compound; symmetry; system; theory; result; experimental value
Cs3AgTe2; Cmcm, orthorhombic; element: Cs; PBEsol, harmonic; "softest optical mode frequency at q = 0 in GGA-PBEsol (negative if unstable) 19 cm-1; PBEsol maximum zone-center phonon frequency without the nonanalytic term 134 cm-1; PBEsol frequency of the softest cell-doubling mode (negative values denote imaginary modes) -15 cm-1; largest imaginary phonon frequency from PBEsol (shown as negative, 0 if none) -15 cm-1; ω_max (PBEsol phonons) 144 cm-1"; -
CaGa2; P6_3/mmc, hexagonal; -; phonons alone in r²SCAN, at 300 K; electron MFP at 300 K from r²SCAN 31.9 nm; -
Na3SnSb2; Cmmm, orthorhombic; -; r²SCAN+rVV10; E_f -0.35 eV/atom; -
ZnWO2Cl4; I-4m2, tetragonal; -; r²SCAN+D4; "ρ 3.97 g/cm3; formation energy ΔEcp relative to the most competing phases 15 meV atom⁻¹"; -
Na2AuAs; Cmcm, orthorhombic; -; DD-r²SCANH with spin-orbit coupling; theoretical VBM–CBM gap 0.62 eV; -
sodium nitrate; Cc, monoclinic; -; DFT (r2SCAN); E_f -0.97 eV/atom; NaNO3 (R-3c): formation enthalpy = -467.85 kJ/mol (298 K)
YGeBi; Cmcm, orthorhombic; -; r²SCAN+rVV10; E_f -0.68 eV/atom; -
RbBeF3; Cmc21; -; hybrid DFT (HSE06); theoretical VBM–CBM gap 8.99 eV; -